The (Sn_Ga–N_O) defect complex in β-Ga2O3 (charge +1, spin 1/2, on the Ga site with 6 O at a mean 2.00 Å and the O site with 3 Ga at a mean 1.87 Å, about Cs symmetry, nucleus: Ga with 3 O at 1.82 to 1.85 Å and 1 N at 1.89 Å, 1.89 Å from the atom with the most spin, mean of 2 alike) was studied in r2SCAN on HSE06 geometries (remark: the isotropic part lacks core polarization; in a test radical the isotropic part was over 25% off the all-electron value), where its isotropic hf interaction constant a of ⁶⁹Ga equals -112 MHz and its anisotropic part (A∥ − a_iso)/2 of the ⁶⁹Ga hyperfine interaction equals 2.54 MHz. A Fe_i center in zinc-blende AsGa (charge +1, spin 3/2, about C3v symmetry, nucleus: Ga with 4 As at 2.41 to 2.53 Å and 1 Fe at 2.56 Å, 2.56 Å from the atom with the most spin, mean of 3 alike) was studied in r2SCAN on HSE06 geometries (remark: the isotropic part lacks core polarization; in a test radical the isotropic part was over 25% off the all-electron value), where its isotropic hf interaction constant a of ⁶⁹Ga equals -16.8 MHz and its anisotropic part (A∥ − a_iso)/2 of the ⁶⁹Ga hyperfine interaction equals -1.84 MHz. A Mo_i center in wurtzite GaN (charge +2, spin 1, about Cs symmetry, nucleus: Ga with 4 N at 1.83 to 2.06 Å and 1 Mo at 2.43 Å, 2.43 Å from the atom with the most spin, mean of 2 alike) was studied in r2SCAN on HSE06 geometries (remark: the isotropic part lacks core polarization; in a test radical the isotropic part was over 25% off the all-electron value), where its isotropic hf interaction constant a of ⁶⁹Ga equals -28.8 MHz and its anisotropic part (A∥ − a_iso)/2 of the ⁶⁹Ga hyperfine interaction equals 4.53 MHz.